Within r²SCAN+rVV10, Mo(CO)6-adsorbed hydroxylated m-HfO2 (-111) surface, 2.3 bridging and 2.3 terminal OH groups/nm² (molecular adsorption, coverage 0.76 nm⁻²) (remark: a bond of the surface opens) is found to have a minimum O-Hf distance between adsorbate O and surface Hf of 2.22 Å, a minimum C-O distance between adsorbate C and surface O of 1.32 Å, a shortest H-bond distance r(H···O), surface-donated of 2.09 Å, a largest change in Mo-C bond length on adsorption of 0.159 Å and a largest change in C-O bond length on adsorption of 0.138 Å.